Q: What does r²SCAN+U give for Cs6Cr2O7 [No. 14]?
A: The E_above_hull is 0.0 meV/atom and the crystal density is 4.79 g/cm³.

Task: estimate the r2SCAN result for Cu2MnGeTe2S2 [No. 5].
Answer: mean Bader atomic volume of copper 15.3 Å³, mean Bader atomic volume of manganese 15.6 Å³, mean Bader atomic volume of germanium 17.2 Å³, mean Bader atomic volume of tellurium 35.4 Å³ and mean Bader atomic volume of sulfur 25.3 Å³

Q: What does r²SCAN+rVV10 shifted to the HSE06 gap give for C10H18AgN3O6 [No. 2]?
A: The long-wavelength refractive index is 1.82, the optical dielectric constant is 3.30, the optical constant n at 589 nm is 2.30, the birefringence Δn at long wavelengths is 0.428, the birefringence (λ = 589 nm) is 1.289 and the optical absorption edge at 1 μm⁻¹ (direct transitions only) is 2.02 eV.

Q: What does r2SCAN give for Rb2Zn3GeP4 [No. 21]?
A: The Ge–P nearest-neighbor distance is 2.38 angstrom, the Zn–P nearest-neighbor distance is 2.45 angstrom and the Rb–P nearest-neighbor distance is 3.53 angstrom.

Q: What does r²SCAN+rVV10 give for TiS2 [P63mc]?
A: The splitting of the top two valence bands is 0.00 eV.

Q: What does r2SCAN give for AuCd-type MoIr?
A: The stiffness coefficient c44 is 157 GPa, the stiffness coefficient c55 is 150 GPa and the stiffness coefficient c66 is 186 GPa.

Task: estimate the r2SCAN result for CeGdS3 [No. 62].
Answer: m_e* 0.58 m₀

Q: What does r²SCAN+U give for Ca2MgPuO6 [No. 14]?
A: The Pu–O nearest-neighbor distance is 2.05 angstrom, the Mg–O nearest-neighbor distance is 2.10 angstrom and the Ca–O nearest-neighbor distance is 2.33 angstrom.

Q: What does r2SCAN give for TaNb2C2 [Immm]?
A: The Fermi-level DOS including spin-orbit effects is 0.34 per eV per atom and the cohesive energy with SOC is 7.73 eV atom⁻¹.

Task: estimate the HSE06 result for Cs2NpTe3 [No. 63].
Answer: theoretical energy band gap 0.5 eV

Task: estimate the r2SCAN result for Sr2Pt6GaGe [No. 12].
Answer: ε_2^inter(0.5 eV) 58, ε_2^inter(0.75 eV) 34, ε_2^inter(1 eV) 27, ε_2^inter(1.25 eV) 20, ε_2^inter(1.5 eV) 20 and ε_2^inter(2 eV) 18

Q: What does r2SCAN give for Hf3Rh2Ga3 [No. 189]?
A: The σ_abs/V for a small spherical nanoparticle in water at λ = 400–700 nm is 13 μm²/μm³ and the σ_abs/V for a small spherical nanoparticle in water at λ = 700–1350 nm is 4.2 μm²/μm³.

Task: estimate the r²SCAN+U result for NaSrFeF6 [P212121].
Answer: iron 3d occupation number per atom 5.5, Fe 3d-band center vs. VBM (occupied states) -4.95 eV, fluorine 2p occupation number per atom 5.7 and F 2p-band center vs. VBM (occupied states) -1.97 eV

Q: What does r2SCAN give for AgSbSe2 [No. 141]?
A: The Ag 4d contribution to N(E_F) in states per eV per Ag atom is 0.047, the Sb 5s contribution to N(E_F) in states per eV per Sb atom is 0.016, the Sb 5p contribution to N(E_F) in states per eV per Sb atom is 0.15 and the Se 4p contribution to N(E_F) in states per eV per Se atom is 0.088.

Q: What does r²SCAN+U give for Li2Mn3CrO8 [No. 12]?
A: The theoretical energy band gap is 0.7 eV.

Task: estimate the r²SCAN+rVV10 result for Rb2IrBrCl5 [No. 107].
Answer: mean Bader atomic volume of rubidium 26.2 Å³, mean Bader atomic volume of iridium 14.3 Å³, mean Bader atomic volume of bromine 31.6 Å³ and mean Bader atomic volume of chlorine 28.3 Å³